DFT results

an adlayer of atomic C on Rh(211), 1.07 nm² cell / r²SCAN+rVV10//rev-vdW-DF2 (remark: a forced packing, past saturation; the slab's lower magnetic state isn't used) / mean formation energy per adsorbate at 16.9 per nm², against CH4(g) and H2(g): 3.17 eV
Mo-covered Mo5Si3(110) surface with Si termination (atomic Mo adlayer), in-plane cell area 1.01 nm² / r²SCAN+rVV10//rev-vdW-DF2 (remark: not checked against measurements) / average formation energy per adsorbate with respect to solid Mo, 1.0 adsorbates/nm²: 1.60 eV / average formation energy per adsorbate with respect to solid Mo, 14.9 adsorbates/nm²: 0.58 eV / average formation energy per adsorbate with respect to solid Mo, 17.9 adsorbates/nm²: 0.77 eV
atomic C adlayer on Ir(211), in-plane cell area 1.09 nm² / rev-vdW-DF2 (remark: the surface itself rearranges; may be far too high, as forms that rebuild the surface were set aside) / mean formation energy per adsorbate at 11.0 per nm², against CH4(g) and H2(g): 1.81 eV / mean formation energy per adsorbate at 14.6 per nm², against CH4(g) and H2(g): 2.16 eV
self-adsorbed atomic Ru on Ru(10-15), in-plane cell area 1.35 nm² / RPBE//rev-vdW-DF2 (remark: not checked against measurements) / average formation energy per adsorbate with respect to solid Ru, 0.7 adsorbates/nm²: 0.36 eV / average formation energy per adsorbate with respect to solid Ru, 5.9 adsorbates/nm²: 0.03 eV / average formation energy per adsorbate with respect to solid Ru, 8.9 adsorbates/nm²: 0.02 eV / average formation energy per adsorbate with respect to solid Ru, 17.7 adsorbates/nm²: 0.02 eV
atomic I adlayer on the Sc/Si-terminated ScSi(010) surface (c < a < b), in-plane cell area 1.16 nm² / r²SCAN+rVV10//rev-vdW-DF2 (remark: not checked against measurements; at best metastable in rev-vdW-DF2; a forced packing, past saturation; the program warned about an electronic state) / adlayer formation energy per adsorbate at 7.7/nm², with gas-phase I2 as the reference state: -1.96 eV
an adlayer of Cp on Al-terminated θ-CuAl2(001), 1.83 nm² cell / r²SCAN+rVV10//rev-vdW-DF2 (remark: not checked against measurements; lies above a mixture of thinner and denser layers in rev-vdW-DF2) / mean formation energy per adsorbate at 3.3 per nm², against CH4(g) and H2(g): 6.01 eV
C2H5(ads) on Co(0001), in-plane cell area 0.85 nm² / rev-vdW-DF2 (remark: not checked against measurements) / mean formation energy per adsorbate at 9.4 per nm², against CH4(g) and H2(g): 1.80 eV
an adlayer of Al(CH3) on Mo(111), 1.2 nm² cell / optB88-vdW//rev-vdW-DF2 (remark: not checked against measurements) / integral formation energy per adsorbate at 10.0 nm⁻², Al(s)/CH4(g)/H2(g) references: -0.75 eV / integral formation energy per adsorbate at 10.8 nm⁻², Al(s)/CH4(g)/H2(g) references: -0.62 eV
adlayer of MoCp on Si-terminated hexagonal MoSi2(10-11), in-plane cell area 1.78 nm² / r²SCAN+rVV10//rev-vdW-DF2 (remark: not checked against measurements; the surface itself rearranges; may be far too high, as forms that rebuild the surface were set aside) / integral formation energy per adsorbate at 3.9 nm⁻², Mo(s)/CH4(g)/H2(g) references: 5.23 eV
an adlayer of atomic C on N-terminated ε-TaN(10-11), 1.12 nm² cell / RPBE//rev-vdW-DF2 (remark: not checked against measurements; the surface itself rearranges) / mean formation energy per adsorbate at 8.9 per nm², against CH4(g) and H2(g): 3.09 eV / mean formation energy per adsorbate at 9.8 per nm², against CH4(g) and H2(g): 3.13 eV / mean formation energy per adsorbate at 10.7 per nm², against CH4(g) and H2(g): 3.22 eV / mean formation energy per adsorbate at 11.6 per nm², against CH4(g) and H2(g): 3.38 eV
adlayer of TiCp on N/Ti-terminated TiN(100), in-plane cell area 1.34 nm² / r²SCAN+rVV10//rev-vdW-DF2 (remark: not checked against measurements; lies above a mixture of thinner and denser layers in rev-vdW-DF2; may be too high, as it was run without spin) / integral formation energy per adsorbate at 1.5 nm⁻², Ti(s)/CH4(g)/H2(g) references: 5.12 eV
an adlayer of atomic H on Si-terminated CoSi2(111), 1.12 nm² cell / RPBE//rev-vdW-DF2 (remark: not checked against measurements; lies above a mixture of thinner and denser layers in rev-vdW-DF2) / adlayer formation energy per adsorbate at 8.1/nm², with gas-phase H2 as the reference state: -0.18 eV